At the MACE-MPA-0 (machine-learned potential) level, substitutional gallium on the indium site (site 1 of 2) in Au13In3 [P-6m2, #187] (1 of 6 replaced) shows a ΔE_sub of 0.2 eV.
At the r²SCAN+rVV10 level, ZrVGe [I4/mmm, #139] shows a formation energy per atom of -0.8 eV per atom.
According to DFT-r2SCAN, the (100) surface of Ag2Cu7 [C2/m] (10.4 Å film) has an E_surf of 1.4 J/m2.
At the rev-vdW-DF2 level, N2SI2 [P21/c, #14] shows a V/N of 27 A^3/atom.
At the DFT-HSE06 level, BaZrF6 [Cmme, #67] shows a calculated Eg of 8.8 eV.
According to DFT-HSE06, Cs2PbSn2Te4(010) [C2/m, #12] (6.6 Å thick film) has an electron affinity (EA) of 2.9 eV.
At the r²SCAN+SOC level, GeSb3 [R-3m] shows a V/N of 29 A^3/atom.
At the DFT-HSE06 level, a neutral silicon-site vacancy (site 4 of 4) in TiNi3Si4 [Pmc21, #26] (32-site supercell, all Δμ = 0 relative to the elemental phases) (remark: doubtful: it includes the strain energy of another functional's geometry) shows a formation energy of 1.9 eV.
At the DFT-r2SCAN level, a neutral Al-on-Nb antisite (site 1 of 2) in Nb4AlC2P [P-6m2] (32-atom cell) shows a DOS within ~0.4 eV of EF of 0.369 states/eV per atom.
According to DFT-PBEsol, Fe3Co5 [P3m1] has a V/N of 10 A^3/atom.
At the MACE-MPA-0 (machine-learned potential) level, a neutral S vacancy (site 2 of 2) in Mg3S2Se [Cc] (48-atom cell, from the pure elements) shows a formation energy of 4.6 eV.
At the DFT-r2SCAN level, the (100) surface of PdSn4 [P4/nbm] (12.9 Å film) shows an E_surf of 0.7 J/m2.
According to DFT-PBEsol, Ti5ZnGa2(100) [I4/mmm, #139] (6.0 Å thick film) has an E_surf of 1.9 J/m2.
According to DFT-r2SCAN, substitutional lithium on the silver site in Nb6PtAg [Pm-3, #200] (1 of 4 replaced) has a DOS within ~0.4 eV of EF of 0.976 states/eV per atom.
According to DFT-HSE06, substitutional arsenic on the sulfur site (site 2 of 3) in Ba2Sn3S8 [C2/m, #12] (1 of 16 replaced) has a calculated largest Eg near the Fermi energy of 1.264 eV, a calculated ε(lowest unoccupied) − ε(highest occupied) of 1.264 eV, a net spin magnetisation per cell of 1 Bohr magnetons and a highest spin moment of any atom of 0.410 Bohr magnetons.
According to PBEsol+DMFT, Al substituting for Si in SrRh2SiGe [Cmme] (1 in 6) has a largest lasting magnetic moment of any d shell in the paramagnetic regime of 0.034 Bohr magnetons and a largest instantaneous d-electron local moment of 1.134 Bohr magnetons.
According to DFT-r2SCAN, Pt3Ag2 [P1, #1] has a DOS within ~0.4 eV of EF of 0.789 states/eV per atom.
At the r²SCAN+rVV10 level, Cl substituting for N in Mn6CN2 [P-31m] (1 in 6) shows a DOS within ~0.4 eV of EF of 0.566 states/eV per atom, a near-EF spin polarization of -14.46 %, a net spin magnetisation per cell of 51.32 Bohr magnetons and a highest spin moment of any atom of 2.881 Bohr magnetons.
According to r²SCAN+SOC, W3AgRh8 [P1] (close pair) (remark: doubtful: it includes the strain energy of another functional's geometry) has a pair interaction energy (negative = attractive) of -0.123 eV.
At the DFT-PBEsol level, Mg2Sc2Co(110) [I4/mmm, #139] (8.8 Å thick film) shows a highest spin moment of any atom of 0.000 Bohr magnetons.
At the DFT (LDA) level, an isolated sheet of HfZr2S3Se3 [R3, #146] (layer count 3) shows a calculated min. direct gap of 1.012 eV.
At the DFT-PBEsol level, a (100) film of Zr2Co2Sn (about 11 Å thick (on the ordered crystal's own axes), with Fe for the outermost Co) shows a total magnetic moment per atom of 0.2 μB/atom.
At the optB88-vdW level, substitutional tin on the magnesium site in CaMg4Pd2 [P42/mnm, #136] (1 of 16 replaced) shows a DOS within ~0.4 eV of EF of 0.397 states/eV per atom.
According to DFT (LDA), Fe2Ir(110) [C2/m, #12] (7.9 Å thick film) has a total magnetic moment per atom of 2.1 μB/atom.